Simulation summary

| formula | system | functional | remark | result |
|---|---|---|---|---|
| amorphous InGaZnO4 | O atom (neighbours Zn at 1.91 Å (which has 4 O), Zn at 2.06 Å (5 O), In at 2.15 Å (5 O), In at 2.35 Å (6 O); 1.79 Å from the defect) at an O vacancy (charge +2; the missing O was bonded to 1 In, 1 Ga and 1 Zn; nearest metals In at 2.1 Å, Ga at 2.3 Å, Zn at 2.4 Å, In at 3.0 Å and In at 3.4 Å) | r2SCAN ΔSCF | not checked against measurements; a learned potential made the glass; without the cell's charged background, about 0.2 eV higher per unit of positive charge | ΔBE(O 1s) relative to the O mean in the defect-free film 0.35 eV |
| α-cristobalite SiO2(101) with 4.9 single silanols per nm² | O atom (in C9H17HfN2O3; bonded to O and C; accepting an H bond from O) of the adsorbed product of the step O-Hf(C5H5)(NMe2)2* + O3 → O-Hf(NMe2)2(C5H5O3)* (earlier: HfCp(NMe2)3 binds at O-H and loses NMe2 as HNMe2), coverage 0.61 per nm² | HSE06 ΔSCF on r2SCAN+rVV10 geometries | not checked against measurements; the product may have lower forms; less sure, as electrons probably drifted into a level that the hole pulls down | O 1s core-level shift (CLS) from O bonded to O in the free O₃ molecule -2.44 eV |
| amorphous oxide of In and Zn in the atomic ratio 1:1 | random atom, defect-free | r2SCAN ΔSCF | not checked against measurements; a learned potential made the glass | O 1s XPS binding-energy shift from the element's mean in the defect-free film (32-site average) -0.03 eV; O 1s core-level binding energy shift relative to the O average in the defect-free film (minimum over 32 sites) -0.39 eV; O 1s core-level shift (CLS) from the mean O 1s BE of the defect-free film, maximum across 32 sites 0.49 eV; dispersion (1 s.d.) of oxygen 1s core-level shifts among 32 sites 0.27 eV; average O 1s BE shift for the 10 sites with 2 In and 2 Zn nearest neighbors (vs. the O mean in the defect-free film) 0.16 eV; average O 1s BE shift for the 9 sites with 3 In and 1 Zn nearest neighbors (vs. the O mean in the defect-free film) -0.13 eV |